crystal & case & functional & remark & result \\
\hline
F impurity at the Sigma 11 (113) symmetric tilt boundary about [1-10] in fcc Rh & one solute per 0.84 nm² of boundary area & DFT-PBEsol & the same calculation in r2SCAN missed its lab check & solute binding energy at the most stable site relative to a substitutional site in bulk Rh, negative if bound -0.80 eV \\
chlorine segregated at the Rh(111)∥N-terminated wz-AlN(000-1) coincidence interface & solute coverage 1 atom per 0.75 nm², 4:3 coincidence cell, 30° rotation, AlN strained -0.1% and -0.1% & DFT-r2SCAN & not checked against measurements; an idealized interface, with no sites tried inside the AlN & solute binding energy at the most stable site relative to a substitutional site in bulk Rh, negative if bound -1.66 eV \\
Mn at the coincidence-lattice interface between Rh(111) and Si-terminated 3C-SiC(111) & solute at the most compressed of the Rh sites, 0.75 nm² of interface per solute, matching 4:3 surface unit cells, rotated 30°, SiC at 0.7% and 0.7% strain & DFT-r2SCAN & not checked against measurements; an idealized interface, with no sites tried inside the SiC & impurity segregation energy with respect to the substitutional position in bulk Rh (negative = attractive) -0.08 eV \\
manganese at the coincidence-lattice interface of rhodium (111) with the tantalum-terminated (0001) face of WC-type TaN & solute coverage 1 atom per 1.00 nm², 16:13 coincidence cell, 13.9° rotation, TaN strained 1.5% and 1.5% & DFT-PBEsol & not checked against measurements; an idealized interface, with no sites tried inside the TaN & solute binding energy at the most stable site relative to a substitutional site in bulk Rh, negative if bound 0.05 eV \\
S at the coincidence interface of Rh(111) with Ti-terminated TiN(111) & substituting on the most open Rh site, one solute atom per 1.00 nm², matched at 16:13 surface cells, rotated by 13.9°, TiN strained by -0.4% and -0.4% & DFT-r2SCAN & not checked against measurements; an idealized interface, with no sites tried inside the TiN & impurity segregation energy with respect to the substitutional position in bulk Rh (negative = attractive) -0.24 eV \\
interfacial Cu in the Rh(111)/Si3N4(0001) coincidence interface (beta polymorph of Si3N4) & solute coverage 1 atom per 1.56 nm², 25:3 coincidence cell, 30° rotation, Si3N4 strained 2% and 2% & DFT-r2SCAN & not checked against measurements; an idealized interface, with no sites tried inside the Si3N4 & solute binding energy at the most stable site relative to a substitutional site in bulk Rh, negative if bound -0.51 eV \\
Mo at the Rh(111)/α-Al2O3(0001) coincidence interface with Al-terminated α-Al2O3 & solute on an Rh site 3.2 Å from the interface, one per 0.75 nm², 3:1 cell match, 30° rotation, Al2O3 strain -2.2% and -2.2% & DFT-r2SCAN & not checked against measurements; an idealized interface, with no sites tried inside the Al2O3; the cell's two interfaces act on each other across the thin layer; the host has moments that may be an artifact & impurity segregation energy with respect to the substitutional position in bulk Rh (negative = attractive) -0.28 eV \\